Calculated properties

We ran DFT-PBEsol on NiAlBN (P4/nmm, #129) and found that its formation energy from the elements is -0.4 eV per atom.